Within r2SCAN+rVV10, the reaction N-AlMe(OiPr)* + NH3 → N-Al(NH2)(OiPr)* + CH4 (co-reactant's ligand exchange; following N-H* + AlMe2(OiPr) → N-AlMe(OiPr)* + CH4; the grafted Al is bonded to one N and one NH2 of the surface) on AlN(10-10), outermost Al atoms each bonded to one NH2, outermost N atoms each bonded to one H (periodic surface cell, 0.93 nm²) is found to have a new Al-N bond length in the product of 1.81 Å and a new H-N bond length in the product of 1.03 Å.
Within r2SCAN+rVV10, the reaction N-H* + AlCl3 → N-AlCl2* + HCl (first ligand exchange) on β-Si3N4 (0001) surface with NH2 and NH densities of 6.0 and 6.0 nm⁻², respectively (periodic surface cell, 1.50 nm²) is found to have a new Al-N bond length in the product of 1.83 Å.